DFT results

Task: estimate the PBEsol result for the band of the scissor of SiH2 bonded to Cl and Si (one mode per cell) at the reacting site after the step SiH3Cl(g) → SiH2Cl* + H* (at the two atoms of one dimer (bare Si and bare Si)) on clean Si(001)-(2×1) surface (2.4 nm² cell) (remark: not checked against measurements; the product may have lower forms).
Answer: surface-normal component of the infrared intensity per cell 24 km/mol

Task: estimate the rev-vdW-DF2 result for the band of the Si-O stretch of OH bonded to Hf and Si (mixed with the motion of the slab's own bonds; one mode per cell) at the reacting site after the step O-H* + Hf(OMe)4 → O-Hf(OMe)3* + MeOH on α-cristobalite SiO2(101) with 4.9 single silanols per nm² (1.6 nm² cell) (remark: not checked against measurements; the product may have lower forms).
Answer: surface-normal component of the infrared intensity per cell 56 km/mol

Task: estimate the r2SCAN+rVV10 result for the band of the Si-Cl stretch of Cl bonded to Si (mixed with the torsion of NH2 bonded to Si; skeletal bend at Si bonded to two C, Cl and N; one mode per cell) at the reacting site after the step N-H* + SiMe3Cl → N-SiMe2Cl* + CH4 on (0001)-oriented β-Si₃N₄ with 6.0 NH₂ and 6.0 NH surface species per nm² (1.5 nm² cell) (remark: not checked against measurements; the product may have lower forms; less sure, as it couples to atoms that were held).
Answer: surface-normal component of the infrared intensity per cell 4.2 km/mol

Task: estimate the r2SCAN+rVV10 result for the band of the bend of OH bonded to two Al (mixed with the bend of OH bonded to two Al and Hf; the 2nd highest in wavenumber of 3 such; one mode per cell) at the reacting site after the step O-H* + Hf(OMe)4 → O-Hf(OMe)3* + MeOH on hydroxyl-covered (0001) face of alpha-Al₂O₃ with 15.3 bridged OH groups/nm² (1.4 nm² cell) (remark: not checked against measurements; the product may have lower forms).
Answer: surface-normal component of the infrared intensity per cell 0.1 km/mol

Task: estimate the r2SCAN+rVV10 result for the band of the rock of CH2 bonded to C and N (mixed with the rock of CH3 bonded to C; rock of CH3 bonded to N; the higher in wavenumber of 2 such; 2 modes per cell) at the reacting site after the step O-H* + Hf(NEtMe)4 → O-Hf(NEtMe)3* + HNEtMe on (2×1)-reconstructed Ge(100) surface with each dimer capped by one OH and one H and all OH on the same side of the row (1.3 nm² cell) (remark: not checked against measurements; this method's intensities are noisy on Si and Ge, and weak ones by twofold or more; the product may have lower forms).
Answer: surface-normal component of the infrared intensity per cell 8.6 km/mol

Q: What does PBEsol give for the band of the up-and-down vibration of H bonded to three Ru (mixed with the rock of CH3 bonded to O; one mode per cell) at the reacting site before the step OMe* + H* → MeOH (earlier: MeOH dissociates at a bond to H) on bare Ru(0001) (1.0 nm² cell) (remark: not checked against measurements)?
A: The surface-normal component of the infrared intensity per cell is 0.2 km/mol.